1. InAs, Sn_As, +1 charge state with 2 unpaired e⁻: DFT-r2SCAN (remark: rough, as its electronic state depends on the k-points) Sn off-site displacement Δr 0.02 Å